The (331) surface of Sc2Ge2O7 in Fd-3m was studied in r2SCAN meta-GGA (remark: may be polar), where its surface energy equals 1.60 J/m².
Within r2SCAN meta-GGA, the (111) facet of AgGe32Si31 in P-43m, #215 is found to have a surface energy of 1.34 J/m².
Within r2SCAN meta-GGA, the (101) surface of HfTi3Si2 in Fmm2 is found to have a surface energy of 2.34 J/m².
The (310) facet of Cd2TiO4 in Fd-3m, #227 was studied in r2SCAN meta-GGA (remark: perhaps lowered by a distortion), where its surface energy equals 1.00 J/m².
Within r2SCAN meta-GGA, the (10-1) facet of K8Ag8Bi7AlCl40 in P-1, #2 is found to have a surface energy of 0.14 J/m².
The (100) facet of PtSn7W8O32 in C2, #5 was studied in r2SCAN meta-GGA, where its surface energy equals 0.45 J/m².
The (032) facet of W11Al4 in P-1, #2 was studied in r2SCAN meta-GGA, where its surface energy equals 2.73 J/m².
The (13-1) surface of Ba5Pd3 in C2/m was studied in r2SCAN meta-GGA, where its surface energy equals 0.38 J/m².
Within r2SCAN+rVV10, the (31-1) surface of TmSb15Br48 in Cm is found to have a surface energy of 0.17 J/m².
Within r2SCAN meta-GGA, the (100) facet of VSbO4 in Pnna, #52 is found to have a surface energy of 0.47 J/m².
Within r2SCAN meta-GGA, the (212) facet of Nb2OsB2 in P4/mnc, #128 is found to have a surface energy of 2.89 J/m².
The (110) surface of Zr2CoNi in Fm-3m was studied in r2SCAN meta-GGA, where its surface energy equals 1.73 J/m².
The (010) surface of KNaMg3O4 in P-1 was studied in r2SCAN meta-GGA, where its surface energy equals 0.82 J/m².
The (10-14) facet of GeSb4Se7 in P-3m1, #164 was studied in r2SCAN+rVV10, where its surface energy equals 0.35 J/m².
Within r2SCAN meta-GGA, the (110) facet of WNi6Zn in Cmmm, #65 is found to have a surface energy of 2.25 J/m².
The (110) facet of Na2UTiO6 in P21/c, #14 was studied in r2SCAN meta-GGA, where its surface energy equals 0.82 J/m².
The (001) surface of Ag2HgGeSe2S2 in C2 was studied in r2SCAN meta-GGA, where its surface energy equals 0.28 J/m².
Within r2SCAN meta-GGA, the (11-21) facet of C40 NbGe2 is found to have a surface energy of 1.49 J/m².
The (100) facet of Ce2(CN2)3 in C2/m, #12 was studied in r2SCAN+rVV10, where its surface energy equals 0.59 J/m².
The (001) facet of Zr2Ti3Si4 in P21/c, #14 was studied in r2SCAN meta-GGA, where its surface energy equals 2.30 J/m².
Within r2SCAN meta-GGA, the (10-11) facet of ZnHf4N3 in P63/mmc, #194 is found to have a surface energy of 2.07 J/m².
Within r2SCAN+rVV10, the (230) facet of MgIn2GeN4 in Pmn21, #31 is found to have a surface energy of 1.83 J/m².
The (10-11) facet of Lu3Pt5 in P-62m, #189 was studied in r2SCAN meta-GGA, where its surface energy equals 1.56 J/m².
Within r2SCAN meta-GGA, the (0001) facet of ordered ErGa0.5Al1.5 in R-3m, #166 is found to have a surface energy of 1.37 J/m².
Within r2SCAN meta-GGA, the (101) facet of NbPdB in Pnma, #62 is found to have a surface energy of 2.50 J/m².
The (11-2) facet of Ta3V7Si6 in Cm, #8 was studied in r2SCAN meta-GGA, where its surface energy equals 2.63 J/m².
Within r2SCAN meta-GGA, the (210) facet of TlGa31O48 in P1, #1 is found to have a surface energy of 1.32 J/m².
The (110) facet of Li8As2Se in Immm, #71 was studied in r2SCAN+rVV10, where its surface energy equals 0.47 J/m².
Within r2SCAN meta-GGA, the (010) facet of V5Si4 in Pnma, #62 is found to have a surface energy of 2.03 J/m².
The (111) facet of Sr4Nb5O15 in C2/m, #12 was studied in r2SCAN meta-GGA, where its surface energy equals 1.16 J/m².
The (211) facet of InSn2Bi in I-42d, #122 was studied in r2SCAN+rVV10, where its surface energy equals 0.57 J/m².
Within r2SCAN+rVV10, the (001) facet of ordered Mg0.8Hg0.2Se in I-4m2, #119 is found to have a surface energy of 0.30 J/m².